First-principles data

formula, symmetry, system, method, remark, result
the gas-phase reaction Ti(NEtMe)4 → TiH(NEtMe)3 + MeN=CHMe, -, -, r²SCAN-D4//PBE0-D3(BJ), not checked against measurements, reaction enthalpy ΔH_r at T = 298 K 173.7 kJ mol⁻¹
amorphous Ga-Zn-O with Ga:Zn = 1:2, -, "O atom (bonded to 4 Zn at 1.93 to 2.27 Å), defect-free, quenched sample 1", r²SCAN with semicore states, such values missed their lab check; a learned potential made the glass, ¹⁷O NMR quadrupolar coupling parameter C_Q 5.01 MHz
hydroxylated m-ZrO2(-111) slab with 4.5 bridge-bonded OH per nm² of surface, -, "S atom (in CH3O3S; bonded to 3 O and C) of reacted MeSO3H (split into CH3O3S (on Zr) and H (on O)), coverage 0.75 per nm²", r²SCAN ΔSCF on r²SCAN+rVV10 geometries, "its lab check passed, but had no case like this; other products may be lower", S 2p3/2 core-electron binding energy (CEBE) from the adsorbate-free substrate's vacuum level on a scale anchored to one measured line 173.59 eV
α-Si3N4, P31c, interstitial P, DD-RSH-CAM, a lower state may be missing; this method missed its lab check, (0/1-) level relative to the valence band maximum 4.09 eV; (0/1-) level's depth below the conduction band minimum 3.17 eV; (1-/3-) level relative to the valence band maximum 5.59 eV; (1-/3-) level's depth below the conduction band minimum 1.66 eV
the aqueous cleavage of the Si-O bond of Si(OSiH3)(OH)2-OSiH3 (a cluster model of SiO2) by water, -, "3 further explicit waters, in pure water, an alternative to the lowest path found, associative path", PBE0-D3(BJ)/SMD//B3LYP-D4, this method missed its lab check, "ΔG‡(25 °C, largest rise from reactants or any earlier minimum) 87.9 kJ mol⁻¹"
OH-terminated amorphous HfO2 (6.7 OH nm⁻²), -, "reaction [C4H4N]* + HfCl4 → Cl* + [C4H4N]HfCl3 at a full inhibitor layer of pyrrole (bound by pyrrole + OH* → C4H4N* + H2O; 3.3 per nm²), 1.19 nm² cell", r²SCAN+rVV10, not checked against measurements; in the adsorbed product the ligand only bridges to the surface; one patch of a glass that a learned potential made; other bonds change too, "reaction energy with the products still adsorbed, referenced to the separated reactants -0.95 eV"
CCHNHC adsorbate on Ni(111), -, -, r²SCAN+rVV10//rev-vdW-DF2, the same calculation in rev-vdW-DF2 missed its lab check, "energy of formation from CH4(g), NH3(g) and H2(g) 4.79 eV"
polar orthorhombic (Pca21) HfO2 with Si on 6.25% of the cation sites, -, "clamped to the polar phase's (001) plane at -1% biaxial strain, in its own lowest orientation, one quasi-random Hf30Si2O64 cell", LDA, not checked against measurements, relative energy with respect to the ferroelectric Pca2_1 film 0.0 meV per formula unit
first intermediate in the aqueous cleavage of the Si-O bond of Si(OSi(OH)3)2F-OSi(OH)3 (a cluster model of SiO2) by acid hydrolysis with H3O⁺, -, "3 further explicit waters, etchant at 1 mol/L, associative path; at this point: adduct", B3LYP-D4/C-PCM, -, Si–O_LG distance (LG: leaving group) 1.705 Å
the reaction Rh(cod)(Cp)* → Rh(cyclo[CH2CH2CHCHCH2CHCHCH])(Cp)* + H* on Rh(111) precovered with 5.7 NH per nm², -, "1.57 nm² cell, cod: 1,5-cyclooctadiene", harmonic transition-state theory on RPBE//rev-vdW-DF2, "may be too fast, as any rise to the separated fragments isn't counted; the reactant is unbound in this method, so this means little", log10 of the forward rate constant in s⁻¹ at 200 °C -5.4; log10 of the forward rate constant in s⁻¹ at 300 °C -2.2; log10 of the forward rate constant in s⁻¹ at 400 °C 0.1
hydroxylated α-Al2O3(0001) surface with 15.3 bridging OH groups per nm², -, "Cl atom (in Cl2P; bonded to P; accepting an H bond from O; one of 2 alike) of reacted PCl3 (split into Cl2P (on O) and HCl (with H from the slab, with no bond to the surface)), coverage 0.73 per nm²", r²SCAN on r²SCAN+rVV10 geometries, other products may be lower, "ground-state QTAIM charge of Cl -0.54 e; Cl Bader charge (core-hole state, incl. hole charge) 0.10 e; extra electrons in the adsorbate's Bader volumes with the core hole relative to the ground state (overestimate of charge transfer) 0.18; spread of the Cl 2p3/2 initial-state shifts across like atoms (highest minus lowest) 0.21 eV"
elementary step COOH* + * → CO* + OH* on Pt(111), -, -, rev-vdW-DF2, not checked against measurements, Δ_rE for separately adsorbed species 0.13 eV
"F/TiN(111) (1 ML, adsorbed at the next-layer N sites)", -, "reaction F* + H2 → H* + HF, 0.93 nm² cell", r²SCAN+rVV10, this method missed its lab check on barriers, activation energy from the adsorbed state 1.80 eV; transition-state energy relative to the separated reactants 1.75 eV
gaseous acac, -, name: the neutral radical of the acetylacetonato ligand, ωB97M-V//ωB97X-D3(BJ), -, O 2p character of the vertically ionized orbital 76 %; C 2p character of the vertically ionized orbital 18 %; r.m.s. radius of the orbital that loses an electron on vertical ionisation 1.5 Å
the Σ11 (554)/(-1-18)[1-10] asymmetric tilt grain boundary in bcc W, -, -, r²SCAN, -, nearest-neighbor W-W distance (shortest) 2.44 Å
zincblende GeSi, "F-43m, cubic", "chromium substitutional on germanium (Cr_Ge), ordered model, neutral, 2 unpaired electrons, 1e20 defects/cm³", PBEsol (partly with r²SCAN force constants) + T-matrix and Boltzmann transport, "the same calculation in r2SCAN missed its lab check; leaves out scattering by the defect's spin or reorientation; from a small supercell, whose images affect the defect strongly; the real, disordered material conducts heat much less well", "average phonon-defect relaxation rate 1/τ at 0.5 THz, mass mismatch only 0.00096 ns⁻¹; average phonon-defect relaxation rate 1/τ at 1 THz, mass mismatch only 0.016 ns⁻¹; average phonon-defect relaxation rate 1/τ at 1.5 THz, mass mismatch only 0.097 ns⁻¹; average phonon-defect relaxation rate 1/τ at 2 THz, mass mismatch only 0.48 ns⁻¹; average phonon-defect relaxation rate 1/τ at 3 THz, mass mismatch only 7.0 ns⁻¹; average phonon-defect relaxation rate 1/τ at 4 THz, mass mismatch only 12 ns⁻¹"